Simulation summary

formula & case & functional & remark & result \\
\hline
a-InGaZnO$_{4}$ (cooling rate 3 K/ps) & O atom (bonded to 1 In, 1 Ga and 1 Zn; 3.20 Å from the defect) at interstitial H (charge -1; as a hydroxyl; nearest metals In at 2.3 Å, Ga at 2.5 Å, In at 2.5 Å, Ga at 2.8 Å and Zn at 3.0 Å) & r2SCAN meta-GGA & such values missed their lab check; a learned potential made the glass; metals trap two of the electrons, and in HSE06 such forms are almost never as stable as charge +1 & quadrupole coupling C_Q of ¹⁷O 5.61 MHz; field-gradient asymmetry η 0.56 \\
non-crystalline In-Ga oxide of metal composition In:Ga = 2:1 & O atom (bonded to 3 Ga at 1.86 to 1.95 Å), pristine, quenched model 1 & r2SCAN with semicore states & such values missed their lab check; a learned potential made the glass & quadrupole coupling C_Q of ¹⁷O 5.32 MHz \\
amorphous mixed oxide of indium, gallium and zinc in the atomic proportions 1:2:1 & O atom (bonded to 3 Ga; 3.84 Å from the defect) at interstitial H (charge -1; as a hydroxyl; nearest metals Ga at 2.3 Å, In at 2.4 Å, Ga at 2.6 Å, Zn at 2.6 Å and In at 2.6 Å) & HSE06 on r2SCAN geometries & such values missed their lab check; a learned potential made the glass; metals trap two of the electrons, and in HSE06 such forms are almost never as stable as charge +1; includes a lasting rearrangement of the glass & quadrupole coupling C_Q of ¹⁷O 4.55 MHz \\
amorphous form of Ga$_{2}$O$_{3}$ & O atom (bonded to 3 Ga; 3.22 Å from the defect) at an O vacancy (charge +2; the missing O was bonded to 3 Ga; nearest metals Ga at 1.9 Å, Ga at 2.0 Å, Ga at 2.1 Å, Ga at 2.7 Å and Ga at 2.9 Å) & LAK on r2SCAN geometries & such values missed their lab check; a learned potential made the glass; the sign means little, as η is near 1 & quadrupole coupling C_Q of ¹⁷O 4.74 MHz \\
amorphous In-Ga-Zn oxide (In:Ga:Zn = 2:1:2) & O atom (bonded to 3 In; 2.86 Å from the defect) at interstitial H (charge +1; as a hydroxyl; nearest metals In at 2.6 Å, Zn at 2.7 Å, In at 2.7 Å, In at 2.7 Å and In at 2.8 Å) & HSE06 on r2SCAN geometries & such values missed their lab check; a learned potential made the glass & quadrupole coupling C_Q of ¹⁷O 4.22 MHz \\
amorphous mixed oxide of indium, gallium and zinc in the atomic proportions 4:1:1 & O atom (bonded to 4 In at 2.12 to 2.40 Å), pristine, quenched model 3 & r2SCAN meta-GGA & such values missed their lab check; a learned potential made the glass & quadrupole coupling C_Q of ¹⁷O 0.98 MHz; field-gradient asymmetry η 0.70 \\
amorphous Ga-Zn oxide (Ga:Zn = 1:1) & O atom (bonded to 3 Ga at 1.85 to 2.03 Å), defect-free, quenched sample 1 & r2SCAN with semicore states & such values missed their lab check; a learned potential made the glass & quadrupole coupling C_Q of ¹⁷O 4.92 MHz \\
amorphous In-Ga-Zn oxide (In:Ga:Zn = 10:1:1) & O atom (bonded to 4 In at 2.16 to 2.22 Å), defect-free, quenched sample 4 & HSE06 on r2SCAN geometries & such values missed their lab check; a learned potential made the glass & quadrupole coupling C_Q of ¹⁷O 2.59 MHz \\
amorphous mixed oxide of indium, gallium and zinc in the atomic proportions 3:1:2 & O atom (bonded to 3 In and 1 Zn; 3.76 Å from the defect) at an O vacancy holding one H (charge +1; as H on metal; the missing O was bonded to 2 In and 1 Ga; nearest metals Ga at 1.8 Å, In at 2.2 Å, In at 2.4 Å, Ga at 3.4 Å and Zn at 3.5 Å) & HSE06 on r2SCAN geometries & such values missed their lab check; a learned potential made the glass; the sign means little, as η is near 1 & quadrupole coupling C_Q of ¹⁷O -1.53 MHz \\
amorphous mixed oxide of indium, gallium and zinc in the atomic proportions 4:2:3 & O atom (bonded to 2 In and 1 Zn at 1.80 to 2.14 Å), pristine, quenched model 1 & LAK on r2SCAN geometries & such values missed their lab check; a learned potential made the glass & quadrupole coupling C_Q of ¹⁷O 5.22 MHz \\
non-crystalline In-Zn oxide of metal composition In:Zn = 1:5 & O atom (neighbours Zn at 1.96 Å (which has 4 O), Zn at 1.97 Å (4 O), Zn at 2.08 Å (4 O), Zn at 2.18 Å (3 O); 2.72 Å from the defect) at an O vacancy (charge 0; the missing O was bonded to 4 Zn; nearest metals Zn at 1.4 Å, Zn at 1.7 Å, Zn at 2.1 Å, Zn at 2.5 Å and Zn at 3.6 Å) & LAK on r2SCAN geometries & such values missed their lab check; a learned potential made the glass & quadrupole coupling C_Q of ¹⁷O -1.69 MHz; field-gradient asymmetry η 0.82 \\
non-crystalline In-Ga oxide of metal composition In:Ga = 1:1 & O atom (bonded to 3 In and 1 Ga; to 2 In and 1 Ga without the defect; 3.36 Å from the defect) at an O vacancy holding two H (charge +2; as one H on metal and a hydroxyl; the missing O was bonded to 2 In and 1 Ga; nearest metals Ga at 1.9 Å, In at 2.3 Å, In at 2.3 Å, Ga at 3.6 Å and In at 3.7 Å) & r2SCAN meta-GGA & such values missed their lab check; a learned potential made the glass & quadrupole coupling C_Q of ¹⁷O -1.85 MHz; field-gradient asymmetry η 0.48 \\
non-crystalline In-Zn oxide of metal composition In:Zn = 5:1 & O atom (of a hydroxyl; neighbours In at 2.20 Å (which has 6 O), In at 2.23 Å (6 O), In at 2.29 Å (6 O); H at 0.995 Å; 1.0 Å from the defect) at interstitial H (charge +1; as a hydroxyl; nearest metals In at 2.6 Å, In at 2.7 Å, In at 2.7 Å, In at 2.8 Å and In at 3.0 Å) & LAK on r2SCAN geometries & such values missed their lab check; a learned potential made the glass & quadrupole coupling C_Q of ¹⁷O -4.55 MHz; field-gradient asymmetry η 0.53 \\
amorphous mixed oxide of indium, gallium and zinc in the atomic proportions 2:1:3 & O atom (bonded to 1 In and 3 Zn at 1.95 to 2.19 Å), pristine, quenched model 2 & HSE06 on r2SCAN geometries & such values missed their lab check; a learned potential made the glass & quadrupole coupling C_Q of ¹⁷O -1.25 MHz \\
amorphous mixed oxide of indium, gallium and zinc in the atomic proportions 2:1:1 & O atom (bonded to 3 In and 1 Zn; 3.80 Å from the defect) at interstitial H (charge -1; as a hydroxyl; nearest metals Ga at 2.4 Å, In at 2.5 Å, In at 2.6 Å, Zn at 2.7 Å and In at 3.0 Å) & HSE06 on r2SCAN geometries & such values missed their lab check; a learned potential made the glass; it may ionize in a larger cell; metals trap two of the electrons, and in HSE06 such forms are almost never as stable as charge +1 & quadrupole coupling C_Q of ¹⁷O -3.06 MHz \\
amorphous mixed oxide of indium, gallium and zinc in the atomic proportions 1:1:2 & O atom (bonded to 2 In, 1 Ga and 1 Zn; 3.76 Å from the defect) at interstitial H (charge -1; as H on metal; nearest metals Zn at 1.8 Å, In at 1.9 Å, Zn at 2.9 Å, Ga at 3.0 Å and Zn at 3.2 Å) & HSE06 on r2SCAN geometries & such values missed their lab check; a learned potential made the glass; usually not the lowest form at this charge & quadrupole coupling C_Q of ¹⁷O 3.11 MHz \\
amorphous mixed oxide of indium, gallium and zinc in the atomic proportions 3:1:1 & O atom (bonded to 2 In and 2 Zn; to 2 In and 1 Zn without the defect; 3.42 Å from the defect) at interstitial H (charge -1; as a hydroxyl; nearest metals Zn at 2.5 Å, Ga at 2.5 Å, Zn at 2.5 Å, In at 2.6 Å and In at 2.8 Å) & LAK on r2SCAN geometries & such values missed their lab check; a learned potential made the glass; it may ionize in a larger cell; metals trap two of the electrons, and in HSE06 such forms are almost never as stable as charge +1; includes a lasting rearrangement of the glass & quadrupole coupling C_Q of ¹⁷O 3.46 MHz \\
amorphous mixed oxide of indium, gallium and zinc in the atomic proportions 3:2:1 & O atom (bonded to 1 In, 1 Ga and 2 Zn; 2.88 Å from the defect) at interstitial H (charge +1; as a hydroxyl; nearest metals Zn at 2.4 Å, Ga at 2.5 Å, In at 2.6 Å, In at 2.9 Å and Ga at 3.0 Å) & LAK on r2SCAN geometries & such values missed their lab check; a learned potential made the glass & quadrupole coupling C_Q of ¹⁷O -2.62 MHz \\
amorphous In-Ga oxide (In:Ga = 3:1) & O atom (bonded to 2 In and 1 Ga; to 3 In and 1 Ga without the defect; 3.72 Å from the defect) at interstitial H (charge +1; as a hydroxyl; nearest metals In at 2.5 Å, In at 2.7 Å, In at 2.7 Å, In at 2.9 Å and In at 3.2 Å) & LAK on r2SCAN geometries & such values missed their lab check; a learned potential made the glass & quadrupole coupling C_Q of ¹⁷O 5.51 MHz \\
non-crystalline In-Zn oxide of metal composition In:Zn = 1:1 & O atom (bonded to 2 In and 1 Zn; 2.86 Å from the defect) at an O vacancy (charge +2; the missing O was bonded to 4 In; nearest metals In at 2.1 Å, In at 2.3 Å, In at 2.6 Å, In at 2.7 Å and Zn at 3.0 Å) & HSE06 on r2SCAN geometries & such values missed their lab check; a learned potential made the glass; includes a lasting rearrangement of the glass & quadrupole coupling C_Q of ¹⁷O 5.27 MHz \\
amorphous In-Ga-Zn oxide (In:Ga:Zn = 5:1:6) & O atom (neighbours Ga at 1.84 Å (which has 4 O), In at 2.13 Å (6 O), In at 2.27 Å (6 O); 3.88 Å from the defect) at an O vacancy holding one H (charge +1; as H on metal; the missing O was bonded to 1 In, 1 Ga and 1 Zn; nearest metals Ga at 1.8 Å, Zn at 2.0 Å, In at 2.5 Å, Zn at 3.3 Å and In at 3.8 Å) & r2SCAN meta-GGA & such values missed their lab check; a learned potential made the glass & quadrupole coupling C_Q of ¹⁷O 4.56 MHz; field-gradient asymmetry η 0.54 \\
amorphous In-Ga-Zn oxide (In:Ga:Zn = 1:1:4) & O atom (bonded to 1 Ga and 3 Zn; 2.92 Å from the defect) at an O vacancy holding two H (charge 0; as two H on metals; the missing O was bonded to 2 Ga and 1 Zn; nearest metals Zn at 1.9 Å, Ga at 1.9 Å, Ga at 2.1 Å, Ga at 3.0 Å and Ga at 3.1 Å) & LAK on r2SCAN geometries & such values missed their lab check; a learned potential made the glass; includes a lasting rearrangement of the glass & quadrupole coupling C_Q of ¹⁷O -3.51 MHz \\
non-crystalline In-Zn oxide of metal composition In:Zn = 1:3 & O atom (neighbours Zn at 1.85 Å (which has 4 O), Zn at 1.86 Å (4 O), In at 2.02 Å (6 O); 3.45 Å from the defect) at an O vacancy (charge +2; the missing O was bonded to 4 Zn; nearest metals Zn at 2.4 Å, Zn at 2.5 Å, Zn at 2.6 Å, Zn at 2.6 Å and Zn at 3.3 Å) & LAK on r2SCAN geometries & such values missed their lab check; a learned potential made the glass; includes a lasting rearrangement of the glass & quadrupole coupling C_Q of ¹⁷O 4.58 MHz; field-gradient asymmetry η 0.43 \\
amorphous In-Ga-Zn oxide (In:Ga:Zn = 2:2:1) & O atom (bonded to 1 In, 2 Ga and 1 Zn; 3.44 Å from the defect) at interstitial H (charge +1; as a hydroxyl; nearest metals In at 2.3 Å, Ga at 2.6 Å, In at 2.6 Å, In at 2.7 Å and Ga at 2.9 Å) & HSE06 on r2SCAN geometries & such values missed their lab check; a learned potential made the glass & quadrupole coupling C_Q of ¹⁷O 3.33 MHz \\